At the r²SCAN+rVV10 level, NbAs2 in C2/m shows a total magnetic moment per atom of 0.00 Bohr magnetons per atom.
According to PBEsol, Rb3AsSe4 in R3c has an E_form of -0.78 eV per atom.
According to HSE06+D3, Sn₂SeS in #31 has an average volume per atom of 24.1 Å³/atom.
According to r²SCAN, HgAl₂S₄ in #82 has a high-frequency dielectric constant of 5.27, a frequency of the lowest Γ-point optical mode of 61 cm-1, a maximum phonon frequency ω_max at Γ (with NAC) of 495 cm-1 and an average polar-mode frequency ⟨ω⟩ of 89 cm-1.
According to r²SCAN, of the electrons alone, at long wavelengths, LiCuF₄ in #140 has a linear birefringence of 0.142 and a n of 1.754.
According to r²SCAN, of the electrons alone, at long wavelengths, ZnP₄O₁₁ (zinc ultraphosphate) in #14 has a n of 1.574 and a linear birefringence of 0.032.
According to r²SCAN+rVV10, NaTlI in #63 has an average volume per atom of 32.6 Å³/atom.
At the r²SCAN level, NH₄NaI₂ in #111 shows a high-frequency dielectric constant of 3.39.
At the PBEsol level, LaB2 in P6/mmm shows a total magnetic moment per atom of 0.00 Bohr magnetons per atom.
At the r²SCAN+rVV10 level, In₂ZrCl₆ in #162 shows an E_form of -1.64 eV per atom.
At the r²SCAN level, BiTe (bismuth monotelluride) in #164 shows a crystal density of 7.71 g/cm³, a decomposition energy (negative if stable) of 3 meV atom⁻¹, a cohesive energy per atom of 2.50 eV per atom and a density of states at the Fermi energy of 0.02 per eV per atom. Experiment gives it a density of 8.16 g/cm³ (tsumoite, natural mineral, directly measured).
According to r²SCAN+rVV10, TlSeCN in P4/nmm has an average volume per atom of 23.6 Å³/atom.